DFT results

formula & symmetry & method & remark & result \\
\hline
AgIO3 & R3m & r2SCAN & doubtful: two programs disagree under PBEsol & harmonic mean of the directional hole effective masses 0.702 m₀ \\
GaH$_{6}$PbTl & P3m1 & PBEsol & - & harmonic mean of the directional hole effective masses 0.832 m₀ \\
Cd$_{2}$SnTe$_{4}$Tl$_{2}$ & C2/m & PBEsol & - & harmonic mean of the directional hole effective masses 0.263 m₀; Voigt–Reuss–Hill shear modulus 12.39 GPa; E$_{VRH}$ 32.09 GPa; Poisson's ratio ν$_{H}$ in the Hill approximation 0.295; longitudinal wave speed c$_{L}$ in a polycrystal 2.412 km/s \\
AgScBaTe$_{2}$Se & Cmcm, orthorhombic & PBEsol & - & harmonic mean of the directional hole effective masses 0.271 m₀; Voigt–Reuss–Hill shear modulus 26.27 GPa; E$_{VRH}$ 66.46 GPa; highest Γ-point phonon frequency of the simulation cell 215.0 cm-1; ΔH$_{mix}$ relative to BaScAgSe$_{3}$ (Cmcm) and BaScAgTe$_{3}$ (Cmcm) -0.303 meV/atom; Poisson's ratio ν$_{H}$ in the Hill approximation 0.265 \\